First-principles data

Formula, Space group, Case, Functional, Work function φ [eV]
AsSZr(110), P4/nmm, -, r²SCAN+rVV10, 4.0
AlLaPd₂Zn(112), P4/nmm, -, DFT (r2SCAN), 3.6
GePa₃(111), Pm3̄m, -, DFT (r2SCAN), 3.5
O-phase AlNbTi₂(001), -, -, DFT (r2SCAN), 4.4
GeNi₂(112̄4), P6₃/mmc, spin-unpolarized, DFT (r2SCAN), 4.8
FePd6Bi, P4/mmm, (001) surface, DFT (r2SCAN), 4.2
full-Heusler MnNi₂Sb(331), -, -, DFT (r2SCAN), 4.6
Fe₃Pt₂(105), I4/mmm, -, DFT (r2SCAN), 4.8
CoMnN₂(112̄3), R3̄m, -, DFT (r2SCAN), 5.2
LiOTlY₂(101), P4/mmm, -, DFT (r2SCAN), 3.1
Sn5Se6, C2/m, (001) surface, r²SCAN+rVV10, 4.5
Ni₂Sc₂Sn(111), P4/mbm, spin-unpolarized, DFT (r2SCAN), 3.8